Simulation summary

With r²SCAN, we obtain for AlCu8 (I4/mmm, #139) a shear modulus μ of 56 GPa and a modulus of elasticity of 149 GPa.
Calculations on Ca2MgP2 (Cmc21, #36) with r²SCAN yield a shear modulus μ of 35 GPa and a modulus of elasticity of 86 GPa.
Calculations on Zr5CuPb3 (P63/mcm) with r²SCAN yield a shear modulus μ of 66 GPa and a modulus of elasticity of 165 GPa.
Calculations on NiSc (Pm-3m, #221) with PBEsol yield a shear modulus μ of 50 GPa and a modulus of elasticity of 131 GPa.
Calculations on Ag2AlBO4 (I-4, #82) with r²SCAN yield a shear modulus μ of 46 GPa and a modulus of elasticity of 127 GPa.
With r²SCAN, we obtain for Sn2Te3 (R-3m, #166) a shear modulus μ of 6 GPa and a modulus of elasticity of 17 GPa.
With r²SCAN, we obtain for CInMn3 (Pm-3m, #221) a shear modulus μ of 69 GPa and a modulus of elasticity of 173 GPa.
Calculations on LuNi4B (P6/mmm) with r²SCAN yield a shear modulus μ of 87 GPa and a modulus of elasticity of 224 GPa.
With r²SCAN+rVV10, we obtain for pyrochlore bismuth pyrostannate a shear modulus μ of 81 GPa and a modulus of elasticity of 211 GPa.
With r²SCAN, we obtain for Ga20O48RuSc11 (F222, #22) a shear modulus μ of 85 GPa and a modulus of elasticity of 220 GPa.
With r²SCAN, we obtain for MgAlO(PO4) (P21/c) a shear modulus μ of 47 GPa and a modulus of elasticity of 120 GPa.
With r²SCAN+rVV10, we obtain for stannite-type CuGaSe4Zn2 a shear modulus μ of 31 GPa and a modulus of elasticity of 81 GPa.
With r²SCAN, we obtain for stannite Cu2ZnGeS4 (I-42m) a shear modulus μ of 37 GPa and a modulus of elasticity of 97 GPa.
Calculations on CaMnO3 (Pnma) with r²SCAN+U+rVV10 yield a shear modulus μ of 116 GPa and a modulus of elasticity of 292 GPa.
With r²SCAN+rVV10, we obtain for AgSe4Sn3 (Cmmm, #65) a shear modulus μ of 23 GPa and a modulus of elasticity of 61 GPa.
With PBEsol, we obtain for Ni3Sr (R-3m, #166) a shear modulus μ of 44 GPa and a modulus of elasticity of 115 GPa.
With r²SCAN, we obtain for B6TaZr2 (P6/mmm, #191) a shear modulus μ of 225 GPa and a modulus of elasticity of 527 GPa.
Calculations on ErNiGa2 (Cmcm) with r²SCAN yield a shear modulus μ of 60 GPa and a modulus of elasticity of 151 GPa.
Calculations on rock-salt protactinium mononitride with r²SCAN yield a shear modulus μ of 101 GPa and a modulus of elasticity of 265 GPa.
Calculations on ThNiBN (P4/nmm) with r²SCAN yield a shear modulus μ of 103 GPa and a modulus of elasticity of 265 GPa.
Calculations on YIr2O6 (P-31m) with r²SCAN yield a shear modulus μ of 56 GPa and a modulus of elasticity of 152 GPa.
With r²SCAN+rVV10, we obtain for As2CoO6 (P-31m, #162) a shear modulus μ of 89 GPa and a modulus of elasticity of 229 GPa.
Calculations on rock-salt LaSb (Fm-3m) with LDA yield a shear modulus μ of 33 GPa and a modulus of elasticity of 84 GPa.
Calculations on Ca3InP3 (Pnma) with r²SCAN yield a shear modulus μ of 33 GPa and a modulus of elasticity of 82 GPa.